MgO, vanadium-for-Mg substitution, +1 charge state, total spin 1, point group close to D$_{4h}$; DD-PBE0 on HSE06 geometries; N↑ − N↓ summed over all Mg atoms 0.01 electrons; N↑ − N↓ summed over all O atoms 0.13 electrons; N↑ − N↓ summed over all V atoms 1.86 electrons